[r2SCAN+rVV10] C18H12Cl2N2O (P-1): electrons per atom (filled shells, N 2p) = 3.2, band centre from the valence band top (filled shells, N 2p) = -4.84 eV, electrons per atom (filled shells, Cl 3p) = 5.1, band centre from the valence band top (filled shells, Cl 3p) = -3.30 eV
[DFT (r2SCAN)] Cu2 Sb1 Y5 (No. 140): electrons per atom (filled shells, Sb 5p) = 3.9, band centre from the Fermi level (filled shells, Sb 5p) = -3.13 eV
[r2SCAN+rVV10] Br1 Cl2 I3 Rb6 (No. 12): electrons per atom (filled shells, Rb 4p) = 6.0, band centre from the valence band top (filled shells, Rb 4p) = -9.41 eV, electrons per atom (filled shells, I 5p) = 5.7, band centre from the valence band top (filled shells, I 5p) = -0.45 eV, electrons per atom (filled shells, Br 4p) = 5.8, band centre from the valence band top (filled shells, Br 4p) = -1.15 eV
[r2SCAN+U] F9 Mn2 Tl3 V1 (No. 164): electrons per atom (filled shells, V 3d) = 3.4, band centre from the valence band top (filled shells, V 3d) = -0.68 eV, electrons per atom (filled shells, F 2p) = 5.7, band centre from the valence band top (filled shells, F 2p) = -6.06 eV
[DFT (r2SCAN)] Ca1 Sn2 Zn2 (No. 129): electrons per atom (filled shells, Zn 3d) = 10, band centre from the Fermi level (filled shells, Zn 3d) = -8.05 eV, electrons per atom (filled shells, Sn 5s) = 1.7, band centre from the Fermi level (filled shells, Sn 5s) = -7.81 eV, electrons per atom (filled shells, Sn 5p) = 3.8, band centre from the Fermi level (filled shells, Sn 5p) = -3.13 eV
[DFT (r2SCAN)] Mg1 Ni1 Zn1 (No. 107): electrons per atom (filled shells, Ni 3d) = 9.1, band centre from the Fermi level (filled shells, Ni 3d) = -1.66 eV, electrons per atom (filled shells, Zn 3d) = 10, band centre from the Fermi level (filled shells, Zn 3d) = -7.45 eV
[r2SCAN+U] Ba2Ce(CO3)3F (P21/m): electrons per atom (filled shells, C 2p) = 1.3, band centre from the valence band top (filled shells, C 2p) = -7.72 eV, electrons per atom (filled shells, O 2p) = 4.7, band centre from the valence band top (filled shells, O 2p) = -4.86 eV, electrons per atom (filled shells, F 2p) = 5.6, band centre from the valence band top (filled shells, F 2p) = -5.05 eV
[r2SCAN+rVV10] Cl5 Na1 (No. 8): electrons per atom (filled shells, Cl 3p) = 5.1, band centre from the valence band top (filled shells, Cl 3p) = -2.31 eV